Simulation summary

bare Ge(100), with buckled dimers (p(2×2)), surface Ge atom (bonded to 3 Ge, and to Ge of the adsorbate; 0.4 Å below the adsorbate-free surface's top heavy atom) beside reacted GeH4 (split into GeH3 (on Ge) and H (on Ge)), coverage 0.78 per nm²; r2SCAN ΔSCF on r2SCAN+rVV10 geometries (remark: its lab check passed, but had no case like this; a 3p hole stands in for the 3d one; other products may be lower); Ge 3d5/2 core-level binding energy (CLBE, from the surface's pre-adsorption vacuum level, aligned to one measured peak) 34.02 eV; Ge 3d5/2 chemical shift referenced to the substrate's own Ge 3d5/2 line 0.22 eV; ΔBE_initial(Ge 3d5/2) vs. substrate peak 0.17 eV; Ge 3d5/2 core-level shift from the substrate line (final-state part only) 0.05 eV
(OH + H)/Si0.5Ge0.5(100) (Si–OH and Ge–H on each dimer, alternate sides of the row), surface Ge atom (bonded to H and 3 Si; 1.6 Å below the surface's top heavy atom); r2SCAN ΔSCF on r2SCAN+rVV10 geometries (remark: one random arrangement of the alloy; a 3p hole stands in for the 3d one); binding energy E_b of the germanium 3d5/2 level with respect to the vacuum level on a scale anchored to one measured peak 33.52 eV; Ge 3d5/2 chemical shift referenced to the substrate's own Ge 3d5/2 line 0.21 eV; ΔBE_initial(Ge 3d5/2) vs. substrate peak -0.02 eV; Ge 3d5/2 core-level shift from the substrate line (final-state part only) 0.23 eV